{"formula": "amorphous oxide of Ga and Zn in the atomic ratio 1:5", "case": "O atom (neighbours Ga at 1.88 Å (which has 4 O), Zn at 1.94 Å (4 O), Zn at 2.00 Å (4 O), Zn at 2.01 Å (4 O)), defect-free, melt-quenched sample 7", "xc": "LAK ΔSCF on r2SCAN geometries", "remark": "not checked against measurements; a learned potential made the glass", "O 1s binding energy relative to the average for oxygen in the defect-free film [eV]": 0.64}